We ran DFT-r2SCAN on Mg diffusion along the Σ7(321)[-111] STGB in fcc Al (remark: this method missed its lab check) and found that its Mg–V pair migration energy along [-111] (Al sites) is 1.01 eV and its Mg–V pair migration energy along [1-45] (Al sites) is 1.01 eV.